Calculated properties

Crystal; Space group; System; Method; CO adsorption energy E_ads calculated within the random-phase approximation (RPA) [eV]
Cu2Rh3Sb(11-21) slab; P-62m; sites: 2; RPA, on RPBE's structures; -1.70
Ti6ZnGa; P-6m2; (0001) surface, sites: 2; RPA, on RPBE's structures; -2.14
ErGeNi(010) slab; Pnma; -; RPA, on RPBE's structures; -1.33
ordered Hf0.5Zr0.5(0001) slab; P-6m2; sites: 1; RPA, on RPBE's structures; -2.79